DFT results

According to DFT-HSE06, a Sb atom occupying a N lattice site (Sb<sub>N</sub>) in aluminum nitride (charge +3, spin 3/2, about C3v symmetry, nucleus: N with 4 Al at 1.83 to 1.92 Å, 3.17 Å from the atom with the most spin, mean of 6 alike) (remark: the ground state is unsure) has a principal component of A(¹⁴N) with the smallest absolute value of 1.82 MHz, an intermediate-magnitude principal value of the ¹⁴N hyperfine tensor of 1.84 MHz, a largest-magnitude principal value of the ¹⁴N hyperfine tensor of 6.45 MHz and a core-polarization contribution to the ¹⁴N isotropic hyperfine coupling constant of -1.42 MHz.

At the DFT-HSE06 level, Ca on Ga's site next to Cd on Ga's site in wurtzite GaN [P63mc] (charge +1, spin 3/2, about C1 symmetry, nucleus: N with 2 Ga at 1.91 Å, 1 Cd at 2.16 Å and 1 Ca at 2.25 Å, 3.83 Å from the atom with the most spin) (remark: a state with opposed spins is lower; the ground state is unsure) shows a principal component of A(¹⁴N) with the smallest absolute value of -3.07 MHz, an intermediate-magnitude principal value of the ¹⁴N hyperfine tensor of -4.14 MHz, a largest-magnitude principal value of the ¹⁴N hyperfine tensor of 28.2 MHz and a core-polarization contribution to the ¹⁴N isotropic hyperfine coupling constant of -11.3 MHz.

At the DFT-HSE06 level, a vacancy–Si defect pair (V<sub>N</sub>–Si<sub>B</sub>) in boron nitride [F-43m, no. 216] (charge +1, spin 1/2, about Cs symmetry, nucleus: N with 4 B at 1.55 to 1.57 Å, 1.55 Å from the atom with the most spin, mean of 2 alike) shows a principal component of A(¹⁴N) with the smallest absolute value of 5.79 MHz, an intermediate-magnitude principal value of the ¹⁴N hyperfine tensor of 5.82 MHz, a largest-magnitude principal value of the ¹⁴N hyperfine tensor of 10.0 MHz and a core-polarization contribution to the ¹⁴N isotropic hyperfine coupling constant of -0.85 MHz.